DFT results

[MACE-MPA-0 (machine-learned potential)] GaIn₂ScO₆ (space group R3) (remark: without LO-TO splitting): top zone-centre optical mode = 597 cm-1
[PBE] LuAg2 (space group I4/mmm): near-Fermi-level density of states (DOS, window half-width ≈ 0.2 eV) = 0.378 states/eV per atom, mean Fermi speed = 6.375 10⁵ m/s
[MACE-MPA-0 (machine-learned potential)] TlCuC₂O₆ (space group R3̄): V/N = 11.5 Å³/atom
[GLLB-SC] WMoSeTe3 (space group P3m1), -1.6% biaxial strain in the (0001) plane: calculated band gap Eg = 0.96 eV
[PBEsol] wurtzite SiGe (space group P6₃mc): B0 = 82 GPa
[PET-OMat-S (machine-learned potential)] BAlN₂ (space group R3m): V/N = 8.3 Å³/atom
[PET-OMAD-S (machine-learned potential)] In₂AsSb (space group P3m1): enthalpy of formation = -0.12 eV per atom
[PW91] HfZrSr₂O₆ (space group P4mm) (remark: doubtful: it includes the strain energy of another functional's geometry): enthalpy of formation = -3.47 eV per atom